Computed values

Ru grain-boundary diffusion in fcc Rh along the Σ5 (210)[001] symmetric tilt boundary / r2SCAN meta-GGA (remark: this method missed its lab check; not relaxed in its magnetic state) / ΔE(Ru_Rh–V_Rh) vs. the lowest-energy Ru configuration there: 1.18 eV